DFT results

zinc vanadium oxide ZnV3O8 (space group Cm, no. 8) by r2SCAN+U => total magnetic moment per atom 0.08 μB per atom
thallium lanthanum neptunium selenide Tl3LaNp2Se6 (space group C2/m, no. 12) by r2SCAN+rVV10 => hole effective mass along the a axis 0.82 m_0, hole effective mass along the b axis 0.86 m_0, hole effective mass perpendicular to the ab plane 15 m_0
Y-Ir-Ga compound YIr3Ga2 (space group P6/mmm, no. 191) by r2SCAN meta-GGA => G 96.8 GPa, Young modulus 249 GPa, negative ratio of transverse to axial strain 0.29, crystal density 13.1 g/cm^3, B 194 GPa, universal anisotropy factor AU 0.04
rubidium gold hydride RbAuH4 (space group C2/c, no. 15) by r2SCAN meta-GGA => mean atoms-in-molecules (AIM) charge on Rb 0.85 e, mean atoms-in-molecules (AIM) charge on Au 0.08 e, mean atoms-in-molecules (AIM) charge on H -0.23 e
La-Au-Al compound La2Au3Al (space group Fmmm, no. 69) by r2SCAN meta-GGA => real relative permittivity (n² − k²) at 633 nm -8.2, imaginary part of the dielectric function at 633 nm 12
Y-Hf-Zn compound YHf2Zn6 (space group P6/mmm, no. 191) by r2SCAN meta-GGA => D(EF) with spin-orbit interaction 0.45 per eV per atom, atomization energy per atom with SOC 3.07 eV atom⁻¹
indium protactinium vanadium oxide In2PaVO8 (space group Cmmm, no. 65) by r2SCAN meta-GGA => splitting of the top two valence bands 0.03 eV
KSiBO4 (space group P31c, no. 159) by r2SCAN meta-GGA => zz component of the K electric-field-gradient tensor in its principal axis system -0.67 ×10²¹ V/m², EFG asymmetry parameter η at the K site 0.00, K quadrupolar coupling constant CQ (absolute value) 0.980 MHz, max. NQR freq. (K) 0.490 MHz, zz component of the Si electric-field-gradient tensor in its principal axis system 0.45 ×10²¹ V/m², EFG asymmetry parameter η at the Si site 0.00
Y4SbAsSe2 (space group P2/m, no. 10) by r2SCAN+rVV10 => Y 4d orbital occupancy per atom 2.1, Sb 5s orbital occupancy per atom 1.5, occupied Sb 5s band center relative to the Fermi level -10.03 eV, Sb 5p orbital occupancy per atom 3.9, occupied Sb 5p band center relative to the Fermi level -3.01 eV, As 4s orbital occupancy per atom 1.5
Cu2HfSe3 (space group P21/m) by r2SCAN+rVV10 => 46 component of the elastic stiffness tensor in Voigt notation 13.3 GPa
AgNiF4 (space group Cmmm) by r2SCAN+U => ρ × λ (worst axis) 107 ×10⁻¹⁶ Ω m², degree of spin polarization of the current 100 %
calcium iron titanium oxide Ca3Fe2TiO8 (space group P21, no. 4) by r2SCAN+U => effective mass of electrons 6.80 m_0
lanthanum iron gallium oxide La2FeGaO6 (space group P21/c, no. 14) by r2SCAN+U => pressure coefficient of the band gap dE_g/dP -7.5 meV/GPa, calculated slope of Eg versus the natural logarithm of volume 1.31 eV, calculated dE_g^dir/d ln V 1.31 eV, volume scaling exponent of the magnetic moment 0.03, B 176 GPa
Mg-Ni-Rh compound Mg2Ni3Rh (space group P63/mmc, no. 194) by r2SCAN meta-GGA => interband contribution to ε2 at 0.5 eV 79, interband contribution to ε2 at 0.75 eV 69, interband contribution to ε2 at 1 eV 47, interband contribution to ε2 at 1.25 eV 35, interband contribution to ε2 at 1.5 eV 25, interband contribution to ε2 at 2 eV 22
calcium cobalt zinc germanide CaCo2ZnGe2 (space group P-3m1, no. 164) by r2SCAN meta-GGA => 450 nm reflectance 39 %, 550 nm reflectance 50 %, 633 nm reflectance 53 %, 650 nm reflectance 54 %
europium cadmium iodide EuCd2I6 (space group R-3m, no. 166) by HSE06 hybrid DFT => calculated E_gap 2.15 eV
Sc5SnBi4 (space group I4/m) by r2SCAN+rVV10 => average atomic basin volume of scandium from Bader analysis 12.8 Å^3, average atomic basin volume of tin from Bader analysis 39.4 Å^3, average atomic basin volume of bismuth from Bader analysis 40.4 Å^3
Ca-Pd-Ga compound Ca2PdGa3 (space group Fmmm, no. 69) by r2SCAN meta-GGA => average atomic basin volume of calcium from Bader analysis 13.8 Å^3, average atomic basin volume of palladium from Bader analysis 26.9 Å^3, average atomic basin volume of gallium from Bader analysis 24.1 Å^3
Sc5Rh2 (space group C2/c) by r2SCAN meta-GGA => distance between the nearest scandium and rhodium atoms 2.57 angstrom
La-Ni-Pt-Al compound LaNiPtAl2 (space group P4/nmm, no. 129) by r2SCAN meta-GGA => lanthanum 5d density of states at the Fermi energy per eV per lanthanum atom 0.97, lanthanum 4f density of states at the Fermi energy per eV per lanthanum atom 0.086, nickel 3d density of states at the Fermi energy per eV per nickel atom 0.58, platinum 5d density of states at the Fermi energy per eV per platinum atom 0.23, aluminum 3p density of states at the Fermi energy per eV per aluminum atom 0.67
tantalum molybdenum selenide TaMo4Se10 (space group P1, no. 1) by r2SCAN+rVV10 => electronic density of states at the Fermi level N(EF) 0.31 per eV per atom
HfPd2Cu (space group P4/mmm) by r2SCAN meta-GGA => reflection dip wavelength λ_dip 420 nm, reflectance at the dip minimum 38 %
Pd6Sb2Se (space group P-62m, no. 189) by r2SCAN meta-GGA => Se 4p orbital occupancy per atom 4.3, occupied Se 4p band center relative to the Fermi level -5.02 eV
HfCrC (space group P-62m) by r2SCAN meta-GGA => 450 nm reflectance 49 %, 550 nm reflectance 53 %, 633 nm reflectance 56 %, 650 nm reflectance 55 %
gadolinium lutetium sulfide GdLu3S6 (space group P21/m, no. 11) by r2SCAN meta-GGA => Curie point Tc 0.99 K, magnetic transition temperature from mean-field theory (MFT) 3.4 K, Curie–Weiss θ 3.4 K, energy width of the spin-wave spectrum 0.41 meV
Y-Pd-Al compound YPd2Al (space group R-3m, no. 166) by r2SCAN meta-GGA => zz component of the Y electric-field-gradient tensor in its principal axis system -6.93 ×10²¹ V/m², EFG asymmetry parameter η at the Y site 0.00, zz component of the Pd electric-field-gradient tensor in its principal axis system 8.85 ×10²¹ V/m², EFG asymmetry parameter η at the Pd site 0.00, Pd quadrupolar coupling constant CQ (absolute value) 141 MHz, max. NQR freq. (Pd) 42.4 MHz
PdInTeO6 (space group P42nm) by r2SCAN meta-GGA => zz component of the In electric-field-gradient tensor in its principal axis system 5.22 ×10²¹ V/m², EFG asymmetry parameter η at the In site 0.40, In quadrupolar coupling constant CQ (absolute value) 97.4 MHz, max. NQR freq. (In) 16.0 MHz, zz component of the Te electric-field-gradient tensor in its principal axis system -2.91 ×10²¹ V/m², EFG asymmetry parameter η at the Te site 0.33
Sc4GeC2S (space group P-6m2, no. 187) by r2SCAN meta-GGA => interband contribution to ε2 at 0.5 eV 0.00, interband contribution to ε2 at 0.75 eV 0.03, interband contribution to ε2 at 1 eV 1.1, interband contribution to ε2 at 1.25 eV 8.7, interband contribution to ε2 at 1.5 eV 16, interband contribution to ε2 at 2 eV 14
francium rhodium fluoride Fr3RhF6 (space group Fm-3m, no. 225) by r2SCAN meta-GGA => energy above the convex hull 0.0 meV/atom, crystal density 6.53 g/cm^3, formation energy with SOC -2.555 eV atom⁻¹
C12H13Br2N3Pd (space group P-1, no. 2) by r2SCAN+rVV10 => energy above the convex hull 235 meV/atom, E_coh 4.73 eV atom⁻¹, crystal density 2.30 g/cm^3
thallium mercury palladium bromide TlHg2PdBr8 (space group P-1, no. 2) by HSE06 hybrid DFT => maximum magnitude of the atomic-sphere moment μ(Tl) 0.21 μ_B, maximum magnitude of the atomic-sphere moment μ(Br) 0.13 μ_B
C12H15NO6 (space group P21, no. 4) by r2SCAN+rVV10 => electron DOS effective mass 20 m_0, effective conduction band density of states (300 K) 2.2e+21 cm⁻³, energy separation between the two lowest conduction bands 0.00 eV, effective mass (holes) 38 m_0, density of states effective mass of holes 18 m_0, VB effective density of states at 300 K 2e+21 cm⁻³